## Cu4Au2Ga (Cmmm)
r2SCAN results
Cu 3d partial density of states at the Fermi level per eV per Cu atom: 0.13
Au 5d partial density of states at the Fermi level per eV per Au atom: 0.12
Ga 4s partial density of states at the Fermi level per eV per Ga atom: 0.073
Ga 4p partial density of states at the Fermi level per eV per Ga atom: 0.68

## rhombohedral K₂Pd₃Tl (R3̄m)
r2SCAN results
real dielectric function ε_1(633 nm): -0.53
Im(ε) at 633 nm: 14